formula & space group & case & theory & remark & result \\
\hline
NaAuTe & P63/mmc & Pb substituting for Au, 1 in 8 & rSCAN & - & calculated electronic gap between occupied and empty levels 0.000 eV \\
In$_5$GaP$_4$Sb$_2$ & Pm, No. 6 & - & DFT (r2SCAN) & - & calculated electronic gap between occupied and empty levels 0.000 eV \\
chalcopyrite CuInSe$_2$ & - & substitutional Pt impurity at the Cu site, sublattice concentration 1/8 & hybrid DFT (HSE06) & - & calculated electronic gap between occupied and empty levels 0.000 eV \\
La$_4$Y$_2$O$_9$ (lanthanum yttrium oxide) & P1, No. 1 & substitutional N impurity at the O site (site 8 of 9), sublattice concentration 1/18 & HISS & - & calculated electronic gap between occupied and empty levels 3.024 eV; total spin moment m$_s$ of the cell 1 μ_B; largest single-site spin moment (m$_{max}$) 0.773 μ_B \\
SC16 GaAs & - & - & mBJ & - & calculated electronic gap between occupied and empty levels 0.120 eV \\
ordered W$_{0.75}$Mo$_{0.25}$S$_{1.5}$Te$_{0.5}$ & P$\bar{6}$m2, No. 187 & - & HLE16 & - & calculated electronic gap between occupied and empty levels 0.000 eV \\
La$_5$Y$_3$Sb$_8$ (lanthanum yttrium antimonide) & R$\bar{3}$m, No. 166 & neutral Y antisite on the La site (site 1 of 3), 32-atom supercell & hybrid DFT (HSE06) & - & calculated electronic gap between occupied and empty levels 0.000 eV \\
ordered Sn$_{0.25}$Si$_{0.25}$Ge$_{0.5}$ & P3m1, No. 156 & substitutional Bi impurity at the Ge site (site 2 of 8), sublattice concentration 1/24 & DFT (r2SCAN) & - & calculated electronic gap between occupied and empty levels 0.000 eV \\
Ga$_5$Al$_2$P$_3$Sb$_4$ & Cm, No. 8 & substitutional Ge impurity at the Ga site (site 3 of 5), sublattice concentration 1/15 & HSEsol & - & calculated electronic gap between occupied and empty levels 0.000 eV \\
KCuSe (potassium copper selenide) & P6$_3$/mmc, No. 194 & neutral native K interstitial, 24-atom supercell & DFT-PBEsol & - & calculated electronic gap between occupied and empty levels 0.000 eV \\
Cs$_2$PuCl$_6$ (cesium plutonium chloride) & P$\bar{3}$m1, No. 164 & - & MS1 & - & calculated electronic gap between occupied and empty levels 0.083 eV \\
CrMn$_2$SbO$_6$ & P2$_1$/c, No. 14 & neutral Mn-site vacancy, 40-atom supercell & HISS & not the ground state & calculated electronic gap between occupied and empty levels 2.265 eV; total spin moment m$_s$ of the cell 45 μ_B; largest single-site spin moment (m$_{max}$) 4.433 μ_B \\
ordered W$_{0.25}$Mo$_{0.75}$ & Fm$\bar{3}$m, No. 225 & substitutional Fe impurity at the Mo site (next to 4 Mo and 4 W), x_Fe = 4.17% & hybrid DFT (HSE06) & - & calculated electronic gap between occupied and empty levels 0.000 eV; largest single-site spin moment (m$_{max}$) 3.106 μ_B \\
In$_4$Ga$_2$AlP$_7$ (indium gallium aluminum phosphide) & R3m, No. 160 & neutral P-site vacancy (site 3 of 7), 42-atom supercell & r2SCAN+D3(BJ)-ATM & - & calculated electronic gap between occupied and empty levels 0.000 eV \\
ordered In$_2$S$_{1.5}$Se$_{1.5}$ & Cm, No. 8 & neutral In-site vacancy (site 3 of 4), 30-atom supercell & DFT (LDA) & - & calculated electronic gap between occupied and empty levels 0.235 eV \\
ordered In$_{0.125}$Ga$_{0.375}$Al$_{0.5}$Se & P3m1, No. 156 & substitutional Fe impurity at the Ga site (site 3 of 3), sublattice concentration 1/9 & HSE06+D3(BJ) & - & calculated electronic gap between occupied and empty levels 1.151 eV; total spin moment m$_s$ of the cell 3 μ_B; largest single-site spin moment (m$_{max}$) 3.260 μ_B \\